With transition-state theory on PBEsol with r²SCAN+rVV10's prefactor, we obtain for a single Ir adatom at a B step (with a triangular microfacet) of Cu(111) (remark: the same calculation in r2SCAN+rVV10 missed its lab check on barriers; the adatom is metastable, as it's lower once it enters or rearranges the surface) a jump rate per path parallel to the step at its foot, 25 °C of 1000 s⁻¹, a jump rate per path parallel to the step at its foot, 100 °C of 76000 s⁻¹, a jump rate per path parallel to the step at its foot, 250 °C of 1e+07 s⁻¹ and a jump rate per path parallel to the step at its foot, 400 °C of 1.5e+08 s⁻¹.